Calculated properties

Task: estimate the r2SCAN meta-GGA result for silicon(IV) oxide [P4₂/mnm, #136] (rutile-type, tension parallel to [001] (other stress components fully relaxed)).
Answer: tensile modulus at low strain 648 GPa

Task: estimate the r2SCAN+rVV10//rev-vdW-DF2 result for the reaction SiH3CH3* → CH3* + SiH3* on Si-terminated Mo3Si(110) precovered with 8.9 Si per nm² (1.35 nm² cell) (remark: the same calculation in rev-vdW-DF2 missed its lab check on clean surfaces' barriers; the surface itself rearranges).
Answer: forward activation barrier from the adsorbed reactant 1.28 eV, activation energy of the reverse reaction from the separately adsorbed products 2.51 eV and E_TS − E(gas-phase reactant) 0.92 eV

Q: What does rev-vdW-DF2 give for an ordered monolayer of the thiol C6H5F9S (R-SH → RS* + ½ H2, R = 1H,1H,2H,2H-perfluorohexyl) on pristine Ru(0001) (grafting density 2.27 molecules/nm², 1 per simulation cell)?
A: The tail gauche bond count is 0 per cell, the number of adsorbate–surface bonds averaged over the molecules is 3 per molecule and the mean bonding distance between sulfur in the molecule and ruthenium in the surface is 2.30 Å.

Q: What does PBEsol on HSE06 geometries give for the scandium–silicon complex (Sc_Si–Si_C) in 4H-carborundum (4H polytype, charge 0, spin 1/2, on the quasi-cubic site of C and the quasi-cubic site of Si, about C3v symmetry, nucleus: Si with 4 C at 1.88 to 1.96 Å, 6.77 Å from the atom with the most spin)?
A: The net unpaired spin inside the atomic Voronoi polyhedron is 0.007 electrons.

Task: estimate the RPBE on r2SCAN geometries result for Os on Rh's site in Rh [Fm-3m] (remark: not checked against measurements).
Answer: heat of solution of Os from bulk osmium 0.07 eV

Q: What does r2SCAN meta-GGA give for an O atom (bonded to 1 In and 3 Zn; 3.44 Å from the defect) at an O vacancy (charge +2; the missing O was bonded to 2 In and 2 Zn; nearest metals In at 2.4 Å, In at 2.4 Å, Zn at 2.6 Å, Zn at 3.4 Å and Zn at 3.5 Å) in amorphous phase of In-Ga-Zn-O with 2:1:3 cation stoichiometry (remark: not checked against measurements; a learned potential made the glass; without the cell's charged background, about 0.2 eV higher per unit of positive charge; with the core hole its sign may differ)?
A: The ΔE_B(O 1s, initial state) with respect to the pristine-film O average is -0.26 eV and the O 1s binding energy shift in the initial-state approximation, relative to the same atom without the defect is 0.15 eV.

Q: What does PBEsol ΔSCF on r2SCAN+rVV10 geometries give for a C atom (bonded to O and 2 C) of intact adsorbed acetylacetone (enol) on hydroxylated h-La₂O₃(0001) with 10.0 OH nm⁻² (0.83 nm⁻² coverage) (remark: its lab check passed, but had no case like this; one of several forms of this termination; the surface is metastable, as it has a lower form; at best metastable, as a reacted form is lower; a bond of the surface opens; a little less sure, as it converged slowly)?
A: The C 1s binding energy (referenced to the vacuum level of the adsorbate-free surface, calibrated to one measured line) is 289.96 eV.

Q: What does DD-r2SCAN + one-dimensional multiphonon theory with HSE06 coupling give for Zn on Ti's site in anatase TiO2 [I41/amd] (net spin 1 μB at charge +1 and 0 μB at charge 0) (remark: the same atoms are lower as another defect; other routes probably dominate; such values missed their lab check badly, and real capture can be far faster)?
A: The electron trapping cross-section at 300 K, direct multiphonon mechanism, trap charge +1 before capture is 5.5e-23 cm².

Q: What does PBE0-D3(BJ)/SMD//B3LYP-D4 with no outer waters give for the aqueous-phase complexation reaction Zr(OH)₄(H₂O)₂ + C₅H₉NO₂ ⇌ Zr(C₅H₈NO₂)(OH)₃(H₂O) + 2 H₂O (ligand, in any protonation state: L-prolinate) (remark: not checked against measurements, and ωB97M-V/SMD's mean absolute error on binding constants is 9.3 log units)?
A: The log10 equilibrium constant (25 °C) is 5.1.

Task: estimate the r2SCAN ΔSCF on r2SCAN+rVV10 geometries result for a Ga atom (in CH4GaO; bonded to O and C, and to 2 O of the surface) of the adsorbed product of the step O-GaMe2* + H2O → O-GaMe(OH)* + CH4 (earlier: GaMe3 binds at O-H and loses Me as CH4) on bixbyite (Ia-3) In₂O₃ with a hydroxylated (111) face carrying bridging OH at an areal density of 3.4 nm⁻² (0.56 nm⁻² coverage) (remark: not checked against measurements; the product may have lower forms).
Answer: Ga 2p3/2 core-level shift with respect to Ga bound to 3 C in gaseous Ga(CH3)3 -1.58 eV, initial-state contribution to the Ga 2p3/2 core-level binding-energy shift relative to Ga bonded to 3 C in gaseous GaMe3 -0.83 eV and final-state effect on the Ga 2p3/2 core-level binding-energy shift relative to Ga bonded to 3 C in gas-phase Ga(CH3)3 -0.75 eV

Task: estimate the vdW-DF2 result for C₅H₅N on bare Cu(110) (molecularly adsorbed at 0.93 per nm²) (remark: the same calculation in r2SCAN+rVV10 missed its lab check).
Answer: electronic adsorption energy ΔE_ads, exothermic negative -0.88 eV

Task: estimate the r2SCAN on HSE06 geometries result for the germanium–nitrogen complex (Ge_Al–Nᵢ) in wurtzite aluminium nitride [P6₃mc, #186] (charge +1, spin 1/2, about Cs symmetry, nucleus: Al with 5 N at 1.91 to 2.22 Å, 3.22 Å from the atom with the most spin).
Answer: ²⁷Al C_Q -4.91 MHz and net unpaired spin inside the atomic Voronoi polyhedron -0.004 electrons

Task: estimate the GGA-PBEsol result for an ordered alloy with Re on 1 of 16 Mo sites in Mo [Im-3m] (neutral Mo15Re cell of symmetry Pm-3m, in tension along [100], other stresses relaxed).
Answer: σ_true (tension, ε = 1%) 3.99 GPa, σ_true (tension, ε = 2.5%) 9.67 GPa, σ_true (tension, ε = 5%) 17.7 GPa, σ_true (tension, ε = 7.5%) 23.4 GPa, σ_true (tension, ε = 10%) 27.4 GPa and σ_true (tension, ε = 11.2%) 28.5 GPa

Q: What does RPBE on rescaled rev-vdW-DF2 geometries give for F in-diffusion at Al-terminated Al₃Ti(110) (initial state: most stable subsurface site down to 2.15 Å, final state: most stable site 2.15–5 Å deep, moving atom: the most weakly adsorbed of 4 F per cell (5.7 nm⁻²), others remain adsorbed) (remark: not checked against measurements; not the effective barrier, as the route passes a lower minimum that would trap the atom)?
A: The transition-state energy relative to the initial state, excluding zero-point energy is 0.79 eV.

Task: estimate the r2SCAN+rVV10 result for antiparallel bilayer CaI₂ with eclipsed interfacial anions (AbC CbA stacking) (stacking order: bottom → top, anions: uppercase) (remark: not checked against measurements).
Answer: total energy relative to the AbC AcB stacking 68.64 meV per unit cell and interlayer distance between facing atomic planes 4.246 Å

Q: What does a mean-field microkinetic model on RPBE//rev-vdW-DF2 (worse than guessing on published processes) give for Mo₅Si₃ by thermal ALD from Mo((CH₃)₃CN)2(N(CH₃)₂)2 (first pulse) and Si₃H₈ (second pulse) on the Si-terminated Mo₅Si₃(110) surface (doses: 10 Pa for 2 s then 100 Pa for 10 s, with 5 s purges) (remark: this model missed its lab check; growth from the precursor alone may be false; the model has no sink for the precursor's carbon, so any that stays limits growth; saturation is unsure, as dense layers rebuild the surface; no growth of Mo5Si3; that may be false, as this functional puts deposition too far uphill)?
A: The net Mo loading per cycle at T = 100 °C is 0.00 atoms/nm², the net Si loading per cycle at T = 100 °C is 0.00 atoms/nm², the net Mo loading per cycle at T = 200 °C is 0.00 atoms/nm², the net Si loading per cycle at T = 200 °C is 0.00 atoms/nm², the net Mo loading per cycle at T = 300 °C is 0.00 atoms/nm² and the net Si loading per cycle at T = 300 °C is 0.00 atoms/nm².